Within mBEEF, Cd substituting for Ge (next to 6 Pd and 3 Ti) in TiPdGe in P-62m (1 in 9) (remark: doubtful: the average over energy may be far from the value at the Fermi level itself, and can even change the other way) is found to have an average DOS within approximately ±0.4 eV of the Fermi level of 0.631 states/eV per atom. A bromine substitutional on iodine (Br_I) in AuI in Fddd (1 out of 16) was studied in r2SCAN, where its calculated maximum bandgap in the neighbourhood of the Fermi energy equals 2.208 eV and its calculated HOMO-LUMO energy gap ΔEHL equals 2.208 eV. A (001) slab of NaCl-type NaH (film thickness 11.9 Å) was studied in PBEsol, where its ionization potential (IP) equals 4.1 eV. The (10-10) surface of Rb2LiCrBr6 in P-3m1 (12.6 Å film) was studied in HISS, where its ionization potential (IP) equals 6.9 eV. Within optB88-vdW, Ba substituting for Ca in Ca2SnO4 in Pbam (1 in 8) (remark: doubtful: it includes the strain energy of another functional's geometry) is found to have a substitution energy of 1.6 eV. A (101) slab of Ir4Sc2Mg2B in I4/mmm (film thickness 14.0 Å) was studied in HSE06 (remark: doubtful: it includes the strain energy of another functional's geometry), where its specific surface energy equals 1.7 J/m². CuCo2Zr2 in P4/mbm was studied in PBEsol, where its V/N equals 15 Å³ per atom. Within TPSS, 8H-SiC in P63mc is found to have a calculated maximum bandgap in the neighbourhood of the Fermi energy of 1.894 eV and a calculated HOMO-LUMO energy gap ΔEHL of 1.894 eV. Measurements on SiC (P63mc) find a band gap of 2.86 eV (8H, indirect, exciton gap).